DFT results

BEEF-vdW predicts that CuAsSe4 (C2/m, no. 12) has an electronic DOS in a window of about ±0.2 eV centered on the Fermi energy of 0.512 states/eV per atom. r²SCAN gives Y3IrAl3SnGe (P-6, no. 174) an electronic DOS in a window of about ±0.2 eV centered on the Fermi energy of 0.247 states/eV per atom. GGA-PBEsol predicts that the hafnium indium phosphide Hf3InP (Cmcm, no. 63) (+0.8% [010] uniaxial strain) has an electronic DOS in a window of about ±0.2 eV centered on the Fermi energy of 0.690 states/eV per atom, an energy difference ΔE with respect to the unstrained lattice of 0.208 meV/atom and a stress along the uniaxial loading direction (positive for tension) of 0.528 GPa. GGA-PBEsol predicts that Lu2W2C3 (C2/m) has an electronic DOS in a window of about ±0.2 eV centered on the Fermi energy of 0.291 states/eV per atom. GGA-PBEsol predicts that the V-W-Fe compound VWFe4 (F-43m, no. 216) has an electronic DOS in a window of about ±0.2 eV centered on the Fermi energy of 1.399 states/eV per atom, a spin polarization around the Fermi energy of 18.93 %, a G_VRH of 124.2 GPa, a Young's modulus (Voigt–Reuss–Hill average) of 322.3 GPa, a single-crystal elastic constant C11 of 416.0 GPa and a single-crystal elastic constant C12 of 189.6 GPa. HSE06 predicts that the magnesium yttrium nitride Mg2Y6N (Fm-3m, no. 225) (biaxially strained by -0.8% in the (001) plane) has an electronic DOS in a window of about ±0.2 eV centered on the Fermi energy of 0.539 states/eV per atom, an energy difference ΔE with respect to the unstrained lattice of 1.077 meV/atom and an avg. in-plane stress (+ = tension) of -0.821 GPa. GGA-PBEsol gives the barium platinum antimonide BaPt2Sb2 (I4/mmm, no. 139) an electronic DOS in a window of about ±0.2 eV centered on the Fermi energy of 0.445 states/eV per atom. r²SCAN gives the zinc iron selenide ZnFe2Se4 (C2/m, no. 12) (remark: doubtful: the cell isn't fully relaxed) an electronic DOS in a window of about ±0.2 eV centered on the Fermi energy of 0.798 states/eV per atom, a spin polarization around the Fermi energy of -3.88 % and a maximum spin magnetic moment on a single atom of 3.447 μ_B. MS2 gives Ti2PSn (P63/mmc, no. 194) an electronic DOS in a window of about ±0.2 eV centered on the Fermi energy of 0.808 states/eV per atom. WC gives the Zr-Ir-Cu compound Zr3Ir2Cu (Cmmm, no. 65) (-4.5% strain along the [001] axis, no transverse cell relaxation) an electronic DOS in a window of about ±0.2 eV centered on the Fermi energy of 0.699 states/eV per atom. r²SCAN+rVV10 predicts that Hf4CdC2As (P-6m2) has an electronic DOS in a window of about ±0.2 eV centered on the Fermi energy of 0.441 states/eV per atom. r²SCAN predicts that the Ta-W compound TaW7 (Cmmm, no. 65) has an electronic DOS in a window of about ±0.2 eV centered on the Fermi energy of 0.362 states/eV per atom, a G_VRH of 148.7 GPa, a Young's modulus (Voigt–Reuss–Hill average) of 383.7 GPa, a relative energy E_rel (reference: Immm structure) of 0.48 meV/atom, a Voigt-Reuss-Hill Poisson ratio ν_VRH of 0.290 and an aggregate compressional wave velocity VP of 5.157 km/s.